First-principles data

With r²SCAN, we obtain for zirconia(010) surface (C2/m) (7.4 Å thick film) an electron affinity of 2.40 eV. Experiment gives ZrO2 (phase not stated) an electron affinity of 2.5 eV.
With r²SCAN, we obtain for the S_C defect in titanium aluminum carbide 312 (P63/mmc) (1 of 16 replaced) a lattice parameter a of 3.092 Å, a lattice parameter c of 18.64 Å, an average nearest-neighbor distance at the 6-coordinate dopant site of 2.280 Å and a change in cell volume per atom of 1.528 %.
Calculations on Y4HfN5(110) surface (I4/m) (10.7 Å thick film) with HSE yield a density of electronic states g(E) within roughly 0.2 eV on either side of the Fermi level of 0.236 states/eV per atom.
With PET-OMat-S (machine-learned potential), we obtain for the neutral v_Ta defect (site 2 of 5) in Zr3Ta5C8 (Cm) (48-atom simulation cell, with respect to the elemental phases) an E_form of 5.30 eV.
With HSE, we obtain for InAl2NAs2(11-20) surface (P3m1) (3.9 Å thick film) an electron affinity of 3.35 eV.
With PBEsol+U, we obtain for the neutral v_Tl defect (site 3 of 3) in Tl3TiOF5 (P1) (30-atom simulation cell) a total magnetization of the cell of 1.001 Bohr magnetons and a maximum local spin moment of 0.319 Bohr magnetons.
Calculations on the (100) surface of Ag2InGaTe4 (I-42m) (15.7 Å film) with HISS yield a valence band maximum below the vacuum level of 5.18 eV.
Calculations on the neutral v_Zn defect (site 6 of 7) in HgZn7S6Se2 (P3m1) (48-atom simulation cell) with r²SCAN (remark: doubtful: the moment doesn't fit the electron count, so bands are partly filled on this k-mesh) yield a total magnetization of the cell of 0.732 Bohr magnetons and a maximum local spin moment of 0.052 Bohr magnetons.
With vdW-DF2, we obtain for a neutral Sb-on-As antisite (site 2 of 3) in GaAlAsSb (P1) (36-atom cell, from the pure elements) (remark: doubtful: it includes the strain energy of another functional's geometry) an E_form of 0.89 eV.
With HSE, we obtain for Mn substituting for Co in Ta2CrCo3 (R-3m) (1 in 12) a density of electronic states g(E) within roughly 0.4 eV on either side of the Fermi level of 0.575 states/eV per atom.
Calculations on Heusler MnFe2Al(110) surface (4.0 Å thick film) with GGA-PBEsol (remark: not the ground state) yield an average nearest-neighbor distance of 2.306 Å, a geometric slab thickness excluding atomic radii of 2.620 Å and a shortest interatomic distance of 2.229 Å.
Calculations on a (001) film of TiIn (about 10 Å thick ({10-10} on the underlying hexagonal axes), with Au for the outermost In) with HSE (remark: doubtful: the run may have ended in a false, metastable or unconverged electronic or spin state) yield a net spin moment of 0.47 μB per atom.